Calculated properties

| crystal | case | functional | remark | result |
|---|---|---|---|---|
| InGaZnO₄ (amorphous) | O atom (bonded to 1 In, 1 Ga and 1 Zn; 2.84 Å from the defect) at interstitial H (charge -1; as H on metal; nearest metals In at 1.8 Å, In at 2.0 Å, Ga at 2.7 Å, Zn at 2.7 Å and Zn at 3.0 Å) | HSE06 on r2SCAN geometries | such values missed their lab check; a learned potential made the glass; usually not the lowest form at this charge; includes a lasting rearrangement of the glass | oxygen-17 quadrupolar coupling C_Q 4.91 MHz |
| the aqueous half-reaction [VOCl(H2O)4]⁺ + e⁻ ⇌ [VCl(OH)2(H2O)3] | - | r2SCAN-D4/SMD//B3LYP-D4 with 12 explicit outer waters | the method's mean absolute error on like measurements is 0.30 V | standard electrode potential relative to the standard hydrogen electrode (SHE) -0.01 V |
| BH₃/Si(100)-(2×1)-H (one H bonded to each dimer atom) | molecularly adsorbed at 0.85 per nm² | r2SCAN+rVV10 | - | closest bonding distance of adsorbate B to surface Si 2.24 Å; closest bonding distance of adsorbate B to surface H 1.31 Å; largest Δd(B-H) on adsorption 0.031 Å |
| fluorinated α-Al2O3(0001), with 15.3 bridging F per nm² | band of the skeletal bend at Al bonded to three F and three O (mixed with the symmetric Al-F stretch of F bonded to two Al; motion of the slab's own bonds; one mode per cell), 1.4 nm² surface cell | DFT-PBEsol | not checked against measurements; less sure, as it couples to atoms that were held; rough, from few k-points | infrared intensity per cell, sum of the two in-plane polarizations 0.0 km/mol |
| gaseous BMe2(vinyl) | - | PBE0-D3(BJ) | - | shortest centre–ligand B–C bond length 1.558 Å; longest center-to-ligand B-C distance 1.568 Å; IAO atomic charge at the B centre 0.36 e; q_Bader(B), central atom 2.01 e |
| the gas-phase dissociative electron attachment e⁻ + GeFCl → GeCl + F⁻ | - | B2GP-PLYP-D3(BJ)//ωB97X-D3(BJ) | not checked against measurements | thermochemical onset at 0 K 2.07 eV |
| interstitial H in amorphous In-Ga-Zn oxide (In:Ga:Zn = 3:1:1) | charge +1, as a hydroxyl whose O is bonded to Ga at 2.15 Å, In at 2.16 Å, with the next O 2.45 Å from H | DFT (r2SCAN) | a learned potential made the glass; this method's wavenumbers just missed their lab check | harmonic O–H stretch wavenumber 3714 cm^-1; O–H bond distance 0.967 Å; net atomic charge of H from Bader analysis 0.56 e |
| SiO₂ (amorphous, surface OH: 4.1 nm⁻²) | band of the umbrella of CH3 bonded to Si (2 modes per cell) at the reacting site after the step O-H* + O-SiMe2(NMe2)* → (O)2SiMe2* + HNMe2 (earlier: SiMe2(NMe2)2 binds at O-H and loses NMe2 as HNMe2), 1.5 nm² surface cell | DFT-PBEsol | not checked against measurements; one small patch, and a learned potential made the glass; the product may have lower forms | IR intensity per cell from the dynamic dipole normal to the surface 35 km/mol |
| gas-phase reaction AsH2(NEtMe) → AsH + HNEtMe | - | PBE0-D3(BJ) | not checked against measurements; the products need a change of spin | one-step enthalpic barrier at 298 K 166.2 kJ mol⁻¹; Δ‡S (one step, 298 K, 1 bar) -1 J/(mol K) |
| the (307)[010] symmetric tilt grain boundary in C11b WSi2 | - | RPBE | not checked against measurements | γGB 1.569 J/m2 |
| a-InZnO (In:Zn = 1:3) | Zn atom (bonded to 4 O and 1 H; to 4 O without the defect; 1.73 Å from the defect) at interstitial H (charge -1; as H on metal; nearest metals Zn at 1.7 Å, Zn at 1.7 Å, Zn at 2.6 Å, In at 3.0 Å and Zn at 3.1 Å) | DFT (r2SCAN) | not checked against measurements; a learned potential made the glass; usually not the lowest form at this charge; includes a lasting rearrangement of the glass; without the cell's charged background, about 0.2 eV higher per unit of positive charge; with the core hole its sign may differ | initial-state contribution to the Zn 1s binding energy shift from the average over Zn atoms in the defect-free film 0.30 eV; ΔEB(Zn 1s, initial state) with respect to the same site in the defect-free cell 0.42 eV |
| bare molybdenum(110) | GaCl3 adsorbed on a full inhibitor layer of butanethiol (bound by BuSH → C4H9S* + ½ H2; 5.9 per nm²), less one molecule per cell,, 1.54 nm² supercell, gas pressure 10 Pa | transition-state theory on rev-vdW-DF2//r2SCAN+rVV10 | not checked against measurements; with estimated vibrations | base-10 logarithm of the equilibrium fractional coverage of the intact adsorbate at 250 °C, without reactions -9.6 |